Calculated properties

| crystal | symmetry | system | method | remark | defect formation energy [eV] |
|---|---|---|---|---|---|
| Hf₂V₂C₃N | Pmmm, no. 47 | neutral vanadium vacancy (next to 4 C and 2 N), 32-atom cell, from the pure elements | HSE06 | doubtful: it includes the strain energy of another functional's geometry | 3.49 |